When Y2BiAs in P4/mmm is calculated with LAK, the DOS within ~0.4 eV of EF is 0.088 states/eV per atom.
We ran DFT (LDA) on Ba2N in R-3m (+1% biaxial strain in the (0001) plane) and found that its DOS within ~0.2 eV of EF is 0.675 states/eV per atom and its average vF is 2.755 10⁵ m/s.
We ran DFT-PBE on B2 rhodium aluminide in Pm-3m, cubic and found that its volume per atom is 13.6 Å^3/atom.
We ran DFT (r2SCAN) on orthorhombic Sr2PdSe3 in Immm, orthorhombic and found that its volumetric mass density is 5.267 g cm⁻³, its avg. NN distance rNN is 2.694 Å, its a-axis lattice constant is 4.197 Å, its b-axis length is 4.908 Å, its c-axis lattice parameter is 15.87 Å and its mean radius of the first coordination shell around the selenium site is 2.485 Å.
When gold (Au) (+1.5% biaxial strain in the (110) plane) is calculated with BLYP (remark: doubtful), the E_strain is 2.071 meV atom⁻¹.
When YScGaN3 in P3m1 is calculated with DFT (LDA), the volume per atom is 11.3 Å^3/atom.
We ran DFT-PBEsol on monoclinic ScInSi2O7 in C2, monoclinic and found that its bulk modulus B0 is 164 GPa.
We ran PET-OMat-S (machine-learned potential) on trigonal AgAu in P3m1, trigonal and found that its volume per atom is 17.9 Å^3/atom.
When tetragonal TaIrRh2 in P4/mmm, tetragonal is calculated with DFT-PBE, the formation energy from the elements is -0.64 eV/atom.
When γ-TiAl in P4/mmm (at 4 GPa) is calculated with DFT-PBEsol, the bulk modulus B0 is 136 GPa. Experiment gives TiAl (γ, P4/mmm) at ambient pressure a bulk modulus of 110 GPa (298 K).
When rock salt strontia in Fm-3m, cubic (+2.25% biaxial strain in the (001) plane) is calculated with DFT (LDA), the hole effective mass mh* harmonically averaged over directions is 0.795 m₀, the E_strain is 10.76 meV atom⁻¹ and the direction-averaged in-plane stress σip (positive for tension) is 4.574 GPa.
We ran DFT-PBEsol on rhombohedral GaBAs2 in R3m, rhombohedral (-1.5% uniaxial strain along [0001]) (remark: doubtful: the gap is so narrow that the bands may be inverted) and found that its hole effective mass mh* harmonically averaged over directions is 0.141 m₀.